First-principles data

| Formula | Symmetry | System | Functional | Result |
|---|---|---|---|---|
| NbSe2 | - | sheet, -1% uniaxial strain along a shortest lattice vector | GGA-PBE | mean NN distance 2.610 Å; vertical height h between the lowest and highest atoms 3.364 Å; shortest bond length from Nb to its first coordination sphere 2.610 Å; maximum distance from Nb to its first-shell neighbors 2.618 Å; in-plane transverse strain 0.352 % |
| HfSnSe2Te2 | P3m1 | on the lattice of HfPtSe2Te2 | r2SCAN+rVV10 | mean NN distance 2.745 Å; mean Sn-site bond distance (CN = 6) 2.789 Å |